DFT results

DFT-PBEsol predicts that CaAgCoAs2 (space group I-4m2) (-0.75% biaxial strain in the (110) plane) (remark: not the ground state) has a lattice constant a of 4.144 Å, a lattice constant c of 10.50 Å, a density of 6.570 g/cm³, a mean distance to the nearest neighbour of 2.615 Å, a shortest distance from As to its first shell of neighbours of 2.477 Å and a longest distance from As to its first shell of neighbours of 2.535 Å. PBE+U gives F6 K2 Mn1 Zn1 (space group P4/mmm) a lattice constant a of 4.205 Å and a lattice constant c of 8.371 Å. DFT-PBE predicts that Sc4Co4Ge5Si2 (space group I4/mmm) has a lattice constant a of 13.14 Å and a lattice constant c of 5.190 Å. DFT-PBEsol gives Co1 Ni4 Si10 (space group Immm) a lattice constant a of 3.800 Å, a lattice constant b of 5.340 Å, a lattice constant c of 19.00 Å, a density of 4.951 g/cm³, a mean distance to the nearest neighbour of 2.306 Å and a shortest distance from Ni to its first shell of neighbours of 2.308 Å. DFT-PBE gives Mg1 O2 Sn1 (space group Pm) a lattice constant a of 5.121 Å, a lattice constant b of 3.607 Å, a lattice constant c of 11.14 Å, a density of 4.239 g/cm³, a mean distance to the nearest neighbour of 2.052 Å and a β of the conventional cell of 91.95 °. PBE+D3(BJ) gives O2 Sn1 Zn1 (space group P4mm) a lattice constant a of 3.888 Å, a lattice constant c of 4.437 Å, a density of 5.351 g/cm³ and a mean distance to the nearest neighbour of 2.075 Å. DFT-PBEsol predicts that Nd2ZnVO6 (space group P4/mmm) has a lattice constant a of 3.819 Å, a lattice constant c of 7.803 Å, a density of 7.306 g/cm³ and a mean distance to the nearest neighbour of 2.027 Å. DFT-PBE gives Hg2 S7 Se1 Zn6 (space group P3m1) a lattice constant a of 3.953 Å, a lattice constant c of 26.16 Å, a density of 5.145 g/cm³, a mean distance to the nearest neighbour of 2.388 Å, a shortest distance from S to its first shell of neighbours of 2.344 Å and a longest distance from S to its first shell of neighbours of 2.554 Å. DFT (LDA) gives Fe1 Ru1 (space group Cmmm) a lattice constant a of 2.772 Å, a lattice constant b of 4.262 Å, a lattice constant c of 4.156 Å, a density of 10.61 g/cm³ and a mean distance to the nearest neighbour of 2.498 Å. rev-vdW-DF2 predicts that Ge3 Se3 Sn1 Te1 (space group Pm) has a lattice constant a of 4.644 Å, a lattice constant b of 3.998 Å, a lattice constant c of 11.12 Å, a density of 5.638 g/cm³, a mean distance to the nearest neighbour of 2.661 Å and a β of the conventional cell of 90.53 °. DFT-PBEsol predicts that Mo2 Ti1 (space group I4/mmm) has a lattice constant a of 3.113 Å, a lattice constant c of 9.485 Å, a density of 8.665 g/cm³ and a mean distance to the nearest neighbour of 2.678 Å. DFT-PBE predicts that Co2 Ge2 Pd1 Ru1 (space group P-6m2) has a lattice constant a of 4.244 Å, a lattice constant c of 5.202 Å, a density of 9.629 g/cm³, a mean distance to the nearest neighbour of 2.490 Å, a shortest distance from Co to its first shell of neighbours of 2.568 Å and a longest distance from Co to its first shell of neighbours of 2.782 Å. PBE+U predicts that Ba2 Cd3 Fe7 O14 (space group C2/m) has a lattice constant a of 11.19 Å, a lattice constant b of 6.231 Å, a lattice constant c of 10.61 Å and a β of the conventional cell of 90.70 °. DFT-PBEsol gives a sheet of Na1 Sb1 Se1 Te1 a lattice constant a of 4.236 Å, a lattice constant b of 4.270 Å, a mean distance to the nearest neighbour of 2.755 Å and a height between the outermost atoms of 9.555 Å. PBE+D3(BJ) predicts that MoReS2Te2 (space group P-6m2) has a lattice constant a of 3.248 Å, a lattice constant c of 12.98 Å, a density of 8.424 g/cm³ and a mean distance to the nearest neighbour of 2.566 Å. DFT-PBE predicts that tetragonal barium metatitanate (+2.4% biaxial strain parallel to (110)) has a lattice constant a of 4.012 Å, a lattice constant c of 4.304 Å, a density of 5.594 g/cm³, a mean distance to the nearest neighbour of 2.087 Å, a shortest distance from Ba to its first shell of neighbours of 2.803 Å and a longest distance from Ba to its first shell of neighbours of 3.075 Å. Measurements on unstrained BaTiO3 (perovskite, P4mm) find a density of 6.02 g/cm³. Measurements on unstrained BaTiO3 (tetragonal perovskite, P4mm) find a = 3.996, c = 4.03 Å (polycrystal, XRD). DFT-r2SCAN gives In1 N3 Sc1 Y1 (space group P3m1) a lattice constant a of 3.340 Å, a lattice constant c of 8.019 Å, a density of 6.232 g/cm³ and a mean distance to the nearest neighbour of 2.323 Å. DFT-PBE predicts that B6 Co1 Lu2 Ni2 (space group Cmmm) has a lattice constant a of 7.643 Å, a lattice constant b of 8.528 Å and a lattice constant c of 3.415 Å. DFT-PBE predicts that LaY2ScO6 (space group R3) has a lattice constant a of 5.819 Å, a lattice constant c of 14.80 Å, a density of 5.252 g/cm³, a mean distance to the nearest neighbour of 2.191 Å, a shortest distance from O to its first shell of neighbours of 2.113 Å and a longest distance from O to its first shell of neighbours of 2.608 Å. DFT-PBE gives Fe3 Ga1 Mn3 Si1 (space group R3m) (+1.5% [0001] uniaxial strain) (remark: doubtful) a lattice constant a of 4.015 Å, a lattice constant c of 20.17 Å, a density of 7.610 g/cm³, a mean distance to the nearest neighbour of 2.427 Å, a shortest distance from Fe to its first shell of neighbours of 2.399 Å and a longest distance from Fe to its first shell of neighbours of 2.893 Å. DFT-r2SCAN predicts that a sheet of WSe2 has a lattice constant a of 3.317 Å, a mean distance to the nearest neighbour of 2.536 Å and a height between the outermost atoms of 3.325 Å. DFT-PBE predicts that Fe2 La7 Pb1 (space group P4/mbm) has a lattice constant a of 12.47 Å and a lattice constant c of 3.890 Å. DFT-r2SCAN predicts that ordered Ge0.5Si0.5O2 (space group P321) (-1% biaxial strain parallel to (0001)) has a lattice constant a of 5.054 Å, a lattice constant c of 8.914 Å, a density of 2.775 g/cm³, a mean distance to the nearest neighbour of 1.659 Å, a shortest distance from O to its first shell of neighbours of 1.604 Å and a longest distance from O to its first shell of neighbours of 1.742 Å. DFT-r2SCAN gives BaPbSn2O6 (space group P4/mmm) a lattice constant a of 4.109 Å, a lattice constant c of 8.211 Å, a density of 8.119 g/cm³ and a mean distance to the nearest neighbour of 2.218 Å.